Computed values

1. θ-Al2O3 (space group C2/m, no. 12), H at an interstitial site, charge 0, spin 1/2, about Cs symmetry, nucleus: Al with 6 O at 1.85 to 2.01 Å, 4.01 Å from the atom with the most spin, mean of 2 alike: hybrid DFT (HSE06) (remark: this charge is never the stable one; the isotropic part lacks core polarization) aluminum-27 A-tensor principal value closest to zero 15.2 MHz, intermediate-magnitude principal value of the ²⁷Al hyperfine tensor 15.3 MHz, principal ²⁷Al hyperfine coupling of largest magnitude 19.2 MHz